Calculated properties

Within ωB97M-V//r2SCAN+rVV10, the reaction Al(dmae)2* + F* + Hdmae(g) → Al(dmae)3* + HF(g) (dmae = 2-dimethylaminoethoxide) at a top Al atom (originally bonded to 5 F) on 5-fold site of α-AlF3(01-12) (1.92 nm² slab cell) (remark: not checked against measurements; a state may be metastable; crowded by its periodic images) is found to have a ligand-uptake reaction energy of 0.04 eV.

Within r2SCAN+rVV10, the reaction ZrBr2* + F* + SiBr4(g) → ZrBr3* + SiFBr3(g) at a top Zr atom (originally bonded to 6 F; already out on the surface, 6.4 Å from its lattice site) on F-covered monoclinic ZrO2(-111), 18.0 F atoms/nm² (after surface restructuring, in a cell of 1.33 nm²) (remark: not checked against measurements; the surface has many rebuilt forms, and lower ones may exist; the surface is metastable, as it has a lower form) is found to have a ligand-uptake reaction energy of -0.30 eV.